Calculated properties

## SrCu$_{3}$O$_{4}$ (P4/mmm)
r²SCAN results
volume: 13.3 Å³/atom

## NaF$_{5}$ (I4$_{1}$/amd), P = 20 GPa
GGA-PBEsol results
volume: 9.8 Å³/atom

## Al2InAs3 (Cmc21), +1.5% uniaxial strain along [001]
r²SCAN results
volume: 24.8 Å³/atom

## Pb$_{3}$CdSe$_{4}$ (I4/mmm), P = 6 GPa
SG4 results
volume: 24.5 Å³/atom

## CaLaSe2 (P4/mmm), -0.75% biaxial strain in the (001) plane
r²SCAN results
volume: 27.1 Å³/atom

## SrCa$_{3}$Cu$_{4}$ (P3m1), uniaxial strain ∥ [1$\bar{1}$00]: +1%
r²SCAN results
volume: 27.7 Å³/atom

## Sr$_{3}$CdO$_{4}$ (Pm$\bar{3}$m)
r²SCAN+SOC results
volume: 16.2 Å³/atom

## F (Fmmm), at 2 GPa
r²SCAN+D3(BJ) results
volume: 11.9 Å³/atom

## ErNiAs (F-43m)
GGA-PBEsol results
volume: 17.9 Å³/atom

## Sc4PtCo2Ga (R-3m)
HSE results
volume: 17.5 Å³/atom

## W3MoGe2Si6 (Pm), +1% uniaxial strain along [010]
GGA-PBEsol results
volume: 13.9 Å³/atom

## Y$_{3}$PdIn$_{5}$ (P$\bar{6}$2m)
HISS results
volume: 23.8 Å³/atom